| crystal | system | theory | remark | activation energy (Ea) relative to the adsorbed reactant state [eV] | transition-state energy relative to the separately adsorbed products [eV] | transition-state energy relative to that on the clean surface, both referenced to the gas phase [eV] |
|---|---|---|---|---|---|---|
| loss of one F atom from adsorbed RuOF to the Ru(0001) surface, leaving RuO* and F*, at a nitrogen precoverage of 5.9 atoms per nm² | surface cell area 1.02 nm² | r2SCAN+rVV10//rev-vdW-DF2 | the same calculation in rev-vdW-DF2 missed its lab check on clean surfaces' barriers; the barrier may be too high, as the path starts above the reactants' lowest state | 1.16 | 1.21 | 1.39 |